DFT results

Calculations on the reaction Mo(NMe2)4 → Mo(NMe2)3* + NMe2* (Mo(NMe2)4 = tetrakis(dimethylamido)molybdenum) at a full inhibitor layer of (dimethylamino)trimethylsilane (bound by SiMe3(NMe2) → SiC5H14N* + ½ H2; 2.0 per nm²), less one molecule per cell, on clean (110) surface of molybdenum (in-plane cell area 1.54 nm²) with r2SCAN+rVV10 yield a reacting Mo-N distance at the transition state (shorter of two) of 2.13 Å, a reacting Mo-N distance at the transition state (longer of two) of 2.83 Å and a reacting Mo-Mo distance at the transition state of 2.60 Å.

With r2SCAN+rVV10, we obtain for the reaction Mo(cht)(CO)3 → Mo(cht)(CO)2* + CO (Mo(cht)(CO)3 = tricarbonyl(cycloheptatriene)molybdenum) at a full inhibitor layer of acetic acid (bound by AcOH + NH2* → C2H3O2* + NH3; 4.3 per nm²), less one molecule per cell, on amorphous Si3N4 with 4.3 NH2 and 4.3 NH per nm² (1.16 nm² cell) (remark: one patch of a glass that a learned potential made; the slab has a lower form) a reacting Mo-N distance at the transition state of 2.87 Å and a reacting Mo-C distance at the transition state of 2.89 Å.

Calculations on the reaction Mo(NMe2)4 → Mo(NMe2)3* + NMe2* (Mo(NMe2)4 = tetrakis(dimethylamido)molybdenum) at a full inhibitor layer of bis(dimethylamino)dimethylsilane (bound by SiMe2(NMe2)2 → SiC4H12N* + C2H6N*; 1.3 per nm²), less one molecule per cell, on clean (110) surface of tungsten (in-plane cell area 1.48 nm²) with r2SCAN+rVV10 (remark: the inhibitors move aside, over an unknown barrier) yield a reacting Mo-N distance at the transition state of 2.82 Å, a reacting Mo-W distance at the transition state of 2.74 Å and a reacting N-W distance at the transition state of 2.12 Å.